Simulation summary

formula	space group	case	theory	result
Li4Sr3SnGeN6	Cm	-	DFT-r2SCAN	formation energy per atom -0.6 eV per atom
Hf4CN3	I4/mmm	-	DFT-HSE06	atomic volume 12 A^3/atom
Ga6SbAs5	Cm	-	DFT-HSE06	atomic volume 24 A^3/atom
Zr3ZnAl2	P4/mmm	-	DFT-HSE06	atomic volume 19 A^3/atom
Na2YSbTe4	P2/m	-	DFT-r2SCAN	hole effective mass (harmonic mean over directions) 0.326 m₀
InGa2N2Sb	Cm	-	DFT-HSE06	atomic volume 19 A^3/atom
Cu2Al2SeS3	C2	-1% [010] uniaxial strain	DFT (LDA)	computed electronic band gap 1.6 eV
AgMnInS3	P1	-	DFT-PBEsol	largest S–ligand distance in the first coordination shell 2.519 angstrom